First-principles data

Calculations on ScCu3O6 in Cmmm with a search for other structures (r2SCAN, from learned potentials' guesses) yield a height above the crystal of the lowest other structure that a search finds of -21 meV per atom.
Calculations on a F-43m ZnSe(110)/Immm K2PtS2(011) junction, coincidence cell 2 with r2SCAN+rVV10 yield a work of separation of 0.308 J/m², a shortest distance across of 2.38 Å and an interface dipole of 1.27 eV.
Calculations on La2SnTe in C2/c with r2SCAN yield a work of adhesion to Ag(001) by r2SCAN of 1.04 J/m², an energy of the interface with Ag(001) by r2SCAN of 0.50 J/m² and a wetting ratio with Ag(001) by r2SCAN of 0.52.
Calculations on PtTeS on GaGeTe with HSE06 with r2SCAN's spin-orbit shift (remark: unreliable, as it has next to no gap) yield a calculated lower sheet's gap of 1.58 eV and a calculated upper sheet's gap of 1.23 eV.